First-principles data

According to DFT-PBEsol, Nb2CN [R-3m] (-1.5% biaxial strain in the (0001) plane) has a lattice constant a of 3.074 Å, a lattice constant c of 62.10 Å, a density of 8.305 g/cm³, a mean distance to the nearest neighbour of 2.184 Å, a shortest distance from C to its first shell of neighbours of 2.179 Å and a longest distance from C to its first shell of neighbours of 2.214 Å.
According to PBE+rVV10L, cubic PbTiO3 [Pm-3m] (started as Pmmm) has an energy relative to the P4mm structure of 22.89 meV/atom.